Simulation summary

- a-InGaZnO4 model prepared by cooling at 270 K/ps, O atom (bonded to 1 In, 1 Ga and 1 Zn; 2.53 Å from the defect) at an O vacancy holding two H (charge 0; as two H on metals; the missing O was bonded to 1 In, 1 Ga and 2 Zn; nearest metals Ga at 1.8 Å, Zn at 2.0 Å, In at 2.2 Å, Zn at 2.3 Å and In at 3.6 Å): HSE06 on r2SCAN geometries (remark: such values missed their lab check; a learned potential made the glass; the sign means little, as η is near 1) quadrupole coupling C_Q of ¹⁷O -4.61 MHz